Computed values

According to G0W0 from r2SCAN, Cs2AuI (space group Fm-3m) (gap: G0W0, wavelength: 589, thickness: 500) has a calculated G0W0 band gap to which the spectrum is shifted of 4.92 eV.